Computed values

tetragonal Ir-Zn-Ga compound Ir2Zn2Ga in P4/mbm, neutral Ir on the Ga site, 30-atom cell, from the pure elements by r²SCAN+SOC (remark: doubtful: it includes the strain energy of another functional's geometry) => ΔEf 2.07 eV
monoclinic hafnium tantalum germanide (Hf2Ta3Ge4) in P21/c, neutral Ge on the Ta site (14-fold site), 36-atom cell by revTPSS => density of states within about 0.4 eV of the Fermi energy 0.376 states/eV per atom
orthorhombic BaCrO4 (barium chromate) in Cmcm, (0 0 1) face, 11.9 Å film by r2SCAN => E_vac − E_CBM 4.51 eV
brownmillerite-type dicalcium aluminate, Be-on-Al substitution (4-fold site), 1 in 8 by PBEsol (remark: doubtful: the moment doesn't fit the electron count, so bands are partly filled on this k-mesh) => total magnetization of the cell 0.778 μ_B, highest spin moment of any atom 0.071 μ_B